First-principles data

PBEsol run on CuZnSSe (P3m1), (10-10)-plane biaxial strain: +2% finished: density of states within about 0.2 eV of the Fermi energy = 0.491 states/eV per atom, average band velocity magnitude at E_F = 3.794 10⁵ m/s
PBE run on Sc5PtSb3 (P63/mcm) finished: V/N = 22 Å^3/atom
PBE run on Nb3W3Zn4 (Amm2) finished: cell parameter a = 3.431 Å, unit-cell edge length b = 9.583 Å, cell parameter along the c axis = 9.587 Å, calculated density = 11.50 g/cm^3, average distance from each atom to its closest neighbor = 2.499 Å, distance from niobium to the closest atom in its first coordination shell = 2.561 Å
PET-MAD-S 1.6+D3(BJ) (machine-learned potential) run on AlH3 (R-3c), at 4.5 GPa (remark: without LO-TO splitting) finished: highest phonon wavenumber at q = 0 (without LO–TO splitting) = 2111 1/cm
PBE run on zinc-blende GaBi (F-43m) finished: V/N = 33 Å^3/atom
PBE run on wurtzite BeTe, (0001)-plane biaxial strain: +1.5% finished: cell parameter a = 4.051 Å, cell parameter along the c axis = 6.556 Å, calculated density = 4.870 g/cm^3, average distance from each atom to its closest neighbor = 2.464 Å, distance from tellurium to the closest atom in its first coordination shell = 2.464 Å, maximum first-shell bond length around tellurium = 2.476 Å; vs observed: unstrained BeTe (zincblende, F-43m): density = 5.09 g/cm³ (calculated (X-ray) density)
PBE run on GaN (P-6m2) finished: calculated density = 6.711 g/cm^3, average distance from each atom to its closest neighbor = 2.185 Å, cell parameter a = 2.984 Å, cell parameter along the c axis = 2.686 Å, minimum Ga–neighbor distance d_min = 2.185 Å; vs observed: GaN (hexagonal, P63mc): density = 6.1 g/cm³ (293 K)
PBE0@PBE run on SiZrO4 (I-4m2), (001)-plane biaxial strain: -2.4% finished: theoretical E_gap = 5.8 eV; vs observed: unstrained SiZrO4 (body-centred tetragonal, I41/amd): band gap = 6.5 eV (approximate)
PET-OMAD-S (machine-learned potential) run on AgAl (Pm), ε_biax = +3% in the (001) plane, all other strains zero finished: strain energy = 18.29 meV/atom, avg. in-plane stress (+ = tension) = 5.623 GPa
PET-OMat-S (machine-learned potential) run on Ta2Nb3N5 (P-6m2), ε_biax = -2.25% in the (0001) plane, all other strains zero (remark: without LO-TO splitting) finished: highest phonon wavenumber at q = 0 (without LO–TO splitting) = 679 1/cm
LDA run on AsGaSe2Te, sheet, +1.5% biaxial strain in its plane (remark: doubtful) finished: work function Φ = 5.6 eV
PBEsol run on Fe3Mn2Ni (P4/mmm) finished: density of states within about 0.2 eV of the Fermi energy = 1.481 states/eV per atom, spin polarization around the Fermi energy = -2.78 %, maximum spin magnetic moment on a single atom = 2.113 Bohr magnetons